Computed values

With DFT-r2SCAN, we obtain for TiSi₂ (No. 180) (C40 structure, in tension along [2-1-10], other stresses relaxed) a dilatation at 15% applied strain in tension of 11.8 % and a dilatation at 17.5% applied strain in tension of 13.6 %.
Calculations on VAl3 (I4/mmm) (D022 structure, in tension along [001], other stresses relaxed) with DFT-r2SCAN (remark: run without spin, though a magnetic state lies lower at the highest stress) yield a dilatation at 1% applied strain in tension of 0.7 %, a dilatation at 2.5% applied strain in tension of 1.8 %, a dilatation at 5% applied strain in tension of 3.8 %, a dilatation at 7.5% applied strain in tension of 5.8 %, a dilatation at 10% applied strain in tension of 8.0 % and a dilatation at 12.5% applied strain in tension of 10.2 %.
With DFT-r2SCAN, we obtain for ZnTe (No. 216) (in shear on (111) along [11-2], other stresses relaxed) a volumetric strain at a shear strain of 42% of -4.6 %, a volumetric strain at a shear strain of 45.5% of -5.3 %, a volumetric strain at a shear strain of 49% of -6.1 %, a volumetric strain at a shear strain of 52.5% of -7.0 %, a volumetric strain at a shear strain of 56% of -7.9 % and a volumetric strain at a shear strain of 57.8% of -8.2 %.
Calculations on an ordered alloy formed by replacing 1 out of every 16 Ge atoms with Zn in Ge (No. 227) (neutral Ge15Zn cell of symmetry F-43m, in tension along [111], other stresses relaxed) with DFT-r2SCAN yield a dilatation at 1% applied strain in tension of 0.6 %, a dilatation at 2.5% applied strain in tension of 1.3 %, a dilatation at 5% applied strain in tension of 2.7 %, a dilatation at 7.5% applied strain in tension of 4.3 %, a dilatation at 10% applied strain in tension of 6.0 % and a dilatation at 12.5% applied strain in tension of 7.9 %.
With DFT-r2SCAN, we obtain for Ru (No. 225) (in compression along [100], other stresses relaxed) (remark: run without spin, though a magnetic state lies lower at the highest stress; past the first instability in r2SCAN) a volumetric strain (expansion positive) under 16% compressive strain of -2.3 %.
With DFT-r2SCAN, we obtain for NbSi₂ (No. 180) (C40 structure, in tension along [0001], other stresses relaxed) (remark: past the first instability in r2SCAN) a dilatation at 17.5% applied strain in tension of 11.7 %, a dilatation at 20% applied strain in tension of 13.3 % and a dilatation at 22.5% applied strain in tension of 14.9 %.
Calculations on RuO₂ (No. 136) (rutile-type structure, in shear on (010) along [001], other stresses relaxed) with DFT-r2SCAN (remark: run without spin, though a magnetic state lies lower at the highest stress; past the first instability in r2SCAN) yield a volumetric strain at a shear strain of 26.2% of 0.9 % and a volumetric strain at a shear strain of 27.1% of 1.1 %.
Calculations on AlAs (No. 216) (under a constant hydrostatic tension of 2 GPa, in tension along [100], other stresses relaxed, stress and strain counted from the hydrostatic state) with DFT-r2SCAN yield a dilatation at 15% applied strain in tension of 7.8 %, a dilatation at 17.5% applied strain in tension of 9.5 %, a dilatation at 20% applied strain in tension of 11.4 %, a dilatation at 22.5% applied strain in tension of 13.4 %, a dilatation at 25% applied strain in tension of 15.6 % and a dilatation at 27.5% applied strain in tension of 17.7 %.
Calculations on an ordered alloy formed by replacing 1 out of every 8 As atoms with Te in GaAs (No. 216) (neutral Ga8As7Te cell of symmetry F-43m, in tension along [111], other stresses relaxed) with DFT-r2SCAN yield a dilatation at 1% applied strain in tension of 0.3 %, a dilatation at 2.5% applied strain in tension of 1.1 %, a dilatation at 5% applied strain in tension of 2.5 %, a dilatation at 7.5% applied strain in tension of 4.2 %, a dilatation at 10% applied strain in tension of 6.0 % and a dilatation at 12.5% applied strain in tension of 7.8 %.
Calculations on SnO2 (P42/mnm) (rutile-type structure, in shear on (010) along [001], other stresses relaxed) with DFT-r2SCAN yield a volumetric strain at a shear strain of 42% of 1.6 %, a volumetric strain at a shear strain of 43.8% of 2.0 %, a volumetric strain at a shear strain of 45.5% of 2.5 %, a volumetric strain at a shear strain of 47.2% of 3.1 % and a volumetric strain at a shear strain of 49% of 4.3 %.
Calculations on Mo5Si3 (I4/mcm) (W5Si3-type structure, in shear on (110) along [1-11], other stresses relaxed) with DFT-r2SCAN yield a volumetric strain at a shear strain of 21% of 2.7 %, a volumetric strain at a shear strain of 24.5% of 3.6 % and a volumetric strain at a shear strain of 26.2% of 4.0 %.
Calculations on SiC (F-43m) (in compression along [110], other stresses relaxed) with DFT-r2SCAN (remark: past the first instability in r2SCAN) yield a volumetric strain (expansion positive) under 14% compressive strain of -11.1 %, a volumetric strain (expansion positive) under 16% compressive strain of -12.7 %, a volumetric strain (expansion positive) under 18% compressive strain of -14.2 %, a volumetric strain (expansion positive) under 20% compressive strain of -14.9 %, a volumetric strain (expansion positive) under 20.8% compressive strain of -15.0 % and a volumetric strain (expansion positive) under 22% compressive strain of -15.3 %.
With r2SCAN+rVV10, we obtain for BN (No. 194) (layered hexagonal structure, in tension along [2-1-10], other stresses relaxed) (remark: past the first instability in r2SCAN+rVV10) a dilatation at 40% applied strain in tension of 13.3 %.
With DFT-r2SCAN, we obtain for CuBe (No. 221) (in tension along [110], other stresses relaxed) (remark: past the first instability in r2SCAN) a dilatation at 22.5% applied strain in tension of 15.8 % and a dilatation at 25% applied strain in tension of 17.5 %.
With DFT-r2SCAN, we obtain for InAs (No. 216) (in shear on (110) along [001], other stresses relaxed) a volumetric strain at a shear strain of 21% of -0.1 %, a volumetric strain at a shear strain of 24.5% of -0.3 %, a volumetric strain at a shear strain of 26.2% of -0.5 %, a volumetric strain at a shear strain of 27.1% of -0.7 % and a volumetric strain at a shear strain of 28% of -1.4 %.
With DFT-r2SCAN, we obtain for GeTe (R3m) (polar rhombohedral structure, in compression along [10-10], other stresses relaxed) (remark: past the first instability in r2SCAN) a volumetric strain (expansion positive) under 10% compressive strain of 1.7 %, a volumetric strain (expansion positive) under 12% compressive strain of 4.1 %, a volumetric strain (expansion positive) under 14% compressive strain of 5.1 %, a volumetric strain (expansion positive) under 16% compressive strain of 5.3 %, a volumetric strain (expansion positive) under 18% compressive strain of 4.9 % and a volumetric strain (expansion positive) under 19% compressive strain of 4.1 %.
Calculations on NiAl (No. 221) (in shear on (110) along [1-10], other stresses relaxed) with DFT-r2SCAN yield a volumetric strain at a shear strain of 21% of 0.8 %, a volumetric strain at a shear strain of 24.5% of 1.0 %, a volumetric strain at a shear strain of 28% of 1.2 %, a volumetric strain at a shear strain of 31.5% of 1.4 %, a volumetric strain at a shear strain of 35% of 1.7 % and a volumetric strain at a shear strain of 38.5% of 2.0 %.
Calculations on an ordered alloy with Pb on 1 of 16 W sites in W (Im-3m) (neutral W15Pb cell of symmetry Pm-3m, in tension along [100], other stresses relaxed) with DFT-r2SCAN yield a dilatation at 15% applied strain in tension of 4.0 %, a dilatation at 17.5% applied strain in tension of 4.3 %, a dilatation at 18.8% applied strain in tension of 4.4 % and a dilatation at 20% applied strain in tension of 4.2 %.
With DFT-r2SCAN, we obtain for BAs (F-43m) (in shear on (110) along [1-10], other stresses relaxed) a volumetric strain at a shear strain of 42% of -2.6 %, a volumetric strain at a shear strain of 45.5% of -3.1 % and a volumetric strain at a shear strain of 49% of -3.6 %.
With DFT-r2SCAN, we obtain for RhAl (No. 221) (in tension along [111], other stresses relaxed) (remark: past the first instability in r2SCAN) a dilatation at 17.5% applied strain in tension of 7.8 %, a dilatation at 20% applied strain in tension of 8.8 %, a dilatation at 22.5% applied strain in tension of 9.8 %, a dilatation at 25% applied strain in tension of 10.8 %, a dilatation at 27.5% applied strain in tension of 11.8 % and a dilatation at 30% applied strain in tension of 12.7 %.
Calculations on Si (No. 194) (hexagonal-diamond structure, in tension along [0001], other stresses relaxed) with DFT-r2SCAN yield a dilatation at 1% applied strain in tension of 0.7 %, a dilatation at 2.5% applied strain in tension of 1.8 %, a dilatation at 5% applied strain in tension of 3.7 %, a dilatation at 7.5% applied strain in tension of 5.7 %, a dilatation at 10% applied strain in tension of 7.8 % and a dilatation at 12.5% applied strain in tension of 10.0 %.
With DFT-r2SCAN, we obtain for BaSnO₃ (No. 221) (cubic perovskite structure, in tension along [111], other stresses relaxed) (remark: past the first instability in r2SCAN) a dilatation at 27.5% applied strain in tension of 18.1 %, a dilatation at 30% applied strain in tension of 20.1 %, a dilatation at 32.5% applied strain in tension of 21.9 %, a dilatation at 35% applied strain in tension of 23.9 %, a dilatation at 37.5% applied strain in tension of 25.9 % and a dilatation at 40% applied strain in tension of 27.8 %.
With DFT-r2SCAN, we obtain for ZrO₂ (No. 29) (polar orthorhombic structure, axes b < c < a, in shear on (001) along [100], other stresses relaxed) a volumetric strain at a shear strain of 1.4% of 0.0 %, a volumetric strain at a shear strain of 3.5% of 0.2 %, a volumetric strain at a shear strain of 5.2% of 0.4 %, a volumetric strain at a shear strain of 6.1% of 0.6 %, a volumetric strain at a shear strain of 6.5% of 0.8 % and a volumetric strain at a shear strain of 7% of 1.0 %.
Calculations on CdTe (No. 216) (in biaxial tension in (100), equal strains in the plane, free along its normal) with DFT-r2SCAN (remark: past the first instability in r2SCAN) yield a ΔV/V0 at 20% biaxial strain of 1.6 %, a ΔV/V0 at 22% biaxial strain of 1.6 %, a ΔV/V0 at 24% biaxial strain of 1.2 %, a ΔV/V0 at 25% biaxial strain of -0.2 % and a ΔV/V0 at 26% biaxial strain of -1.8 %.